Q: What does HSE06+BSE give for Sr2HgO2Cl2 (No. 12)?
A: The binding energy of the lowest direct exciton is 1.409 eV, the energy of the lowest bright exciton is 4.602 eV and the refractive index at 589 nm with excitons is 1.976.

Task: estimate the HSE06+BSE result for CsZnBiBr6 (No. 149).
Answer: binding energy of the lowest direct exciton 0.995 eV, energy of the lowest bright exciton 3.426 eV and refractive index at 589 nm with excitons 2.203

Task: estimate the HSE06+BSE result for h-BN (No. 194) (shear strain of +4.5% between the [1-100] and [0001] directions).
Answer: binding energy of the lowest direct exciton 0.699 eV, energy of the lowest bright exciton 5.190 eV and refractive index at 589 nm with excitons 2.182
Experiment gives unstrained BN (3-coordinated, P63/mmc) a refractive index of 1.952 (at 589 nm, mean over crystal directions). Experiment gives unstrained BN (hexagonal, P63/mmc) an exciton binding energy of 130 meV.

Q: What does HSE06+BSE give for Cs2RbTlCl4 (No. 139) ([001] axis strained uniaxially by -2%)?
A: The binding energy of the lowest direct exciton is 1.224 eV, the energy of the lowest bright exciton is 3.745 eV and the refractive index at 589 nm with excitons is 1.877.

Q: What does HSE06+BSE give for RbMgScCl6 (No. 149)?
A: The binding energy of the lowest direct exciton is 1.969 eV, the energy of the lowest bright exciton is 4.062 eV and the refractive index at 589 nm with excitons is 1.799.

Task: estimate the HSE06+BSE result for RbKMgCl4 (No. 107).
Answer: binding energy of the lowest direct exciton 1.186 eV, energy of the lowest bright exciton 5.297 eV and refractive index at 589 nm with excitons 1.753

Q: What does HSE06+BSE give for Ca2LaTaO6 (No. 12) (remark: doubtful)?
A: The binding energy of the lowest direct exciton is 0.601 eV and the refractive index at 589 nm with excitons is 2.137.

Q: What does HSE06+BSE give for bromellite (BeO) ([11-20] axis strained uniaxially by -1%)?
A: The binding energy of the lowest direct exciton is 0.660 eV, the energy of the lowest bright exciton is 8.928 eV and the refractive index at 589 nm with excitons is 1.792.
Experimentally, unstrained BeO (wurtzite, P63mc) has an exciton binding energy of 175 meV and a refractive index of 1.73 (at 589 nm, 293 K).

Q: What does G0W0+BSE give for montroydite (HgO) (under biaxial strain of -2% in the (001) plane)?
A: The binding energy of the lowest direct exciton is 0.533 eV.

Task: estimate the HSE06+BSE result for YOI (No. 59).
Answer: binding energy of the lowest direct exciton 0.866 eV, energy of the lowest bright exciton 3.909 eV and refractive index at 589 nm with excitons 2.184

Task: estimate the HSE06+BSE result for BiYF6 (No. 225).
Answer: binding energy of the lowest direct exciton 1.566 eV, energy of the lowest bright exciton 5.362 eV and refractive index at 589 nm with excitons 1.615

Q: What does HSE06+BSE give for KHBr2 (No. 15)?
A: The binding energy of the lowest direct exciton is 1.211 eV, the energy of the lowest bright exciton is 4.764 eV and the refractive index at 589 nm with excitons is 1.856.